Crystal  Space group  Functional  Remark  Enthalpy of mixing ΔH$_{mix}$ from the R3m end members GeTe and GeSe [meV/atom]
ordered GeTe$_{0.25}$Se$_{0.75}$  R3m, rhombohedral  PBEsol  doubtful: it includes the strain energy of another functional's geometry  20.22
ordered GeTe$_{0.5}$Se$_{0.5}$  Pm, monoclinic  PBE  -  15.50